{"compound": "Ge at the Ir Σ3 (112)[1-10] symmetric tilt GB (fcc)", "system": "A = 0.72 nm² per solute", "method": "r²SCAN", "remark": "this method missed its lab check", "solute binding energy at the most stable site relative to a substitutional site in bulk Ir, negative if bound [eV]": -0.58}
{"compound": "rutile stannic oxide", "system": "gallium incorporated on the tin sublattice next to niobium incorporated on the tin sublattice, charge +1, spin 1/2, about Cs symmetry, nucleus: O with 1 Ga at 2.17 Å and 2 Sn at 2.19 to 2.21 Å, with the most spin", "method": "HSE06", "¹⁷O HFC principal value A_ii (lowest in magnitude) [MHz]": 78.7, "¹⁷O A-tensor eigenvalue of intermediate magnitude [MHz]": 79.4, "¹⁷O HFC principal value A_ii (greatest in magnitude) [MHz]": -317, "core-polarisation term of the isotropic ¹⁷O HFCC [MHz]": 114}